Calculated properties

elementary step AlCl2I* + * → AlClI* + Cl* on θ-CuAl2(001) with Al termination / harmonic transition-state theory on RPBE//rev-vdW-DF2 / lg(k_fwd/s⁻¹) at 200 °C: 8.9 / lg(k_fwd/s⁻¹) at 300 °C: 9.5 / lg(k_fwd/s⁻¹) at 400 °C: 10.0 / base-10 logarithm of the per-site reverse rate constant in s⁻¹ at 300 °C and unit coverages: 9.2 / base-10 logarithm of the reactive sticking coefficient at 300 °C: 0.0
dissociation of SiOC(CH3)(CHC(CH3)(O))* into acac* and Si* on Ir(211), acac: acetylacetonate / harmonic transition-state theory on RPBE//rev-vdW-DF2 (remark: a much lower path may exist; an earlier saddle may be higher; no saddle, and the path may rise further) / lg(k_fwd/s⁻¹) at 200 °C: 0.0 / lg(k_fwd/s⁻¹) at 300 °C: 2.3 / lg(k_fwd/s⁻¹) at 400 °C: 4.0 / base-10 logarithm of the per-site reverse rate constant in s⁻¹ at 300 °C and unit coverages: 0.0